First-principles data

cubic indium phosphide (InP) (F$\bar{4}$3m), Cu interstitial at the In-core Lomer dislocation, Burgers vector 1/2⟨110⟩, line along ⟨110⟩, glide plane (001), core structure: 5/7 ring, one defect per 16.7 Å of line by HSE06 on r²SCAN geometries (remark: not checked against measurements; the crystal between the cell's cores is strongly sheared) → most stable charge state at the dislocation core with the Fermi level at mid-gap 1 e, thermodynamically stable defect charge state in bulk, midgap Fermi level 1 e